RPBE//rev-vdW-DF2 predicts that the decomposition of surface-bound CHCHC to surface-bound CCHC and hydrogen adatom on Ru(0001) has an Ea from the adsorbed reactant of 0.70 eV.

r²SCAN+rVV10//rev-vdW-DF2 gives MoO2Br2(ads) → MoOBr2(ads) + O(ads) on Mo(110) at a H precoverage of 10.7 nm⁻² (supercell area of 1.12 nm²) (remark: the same calculation in rev-vdW-DF2 missed its lab check on clean surfaces' barriers; it may split as it lands; the layer rearranges into a higher form than its reference, and a lower one may exist) an Ea from the adsorbed reactant of 0.49 eV.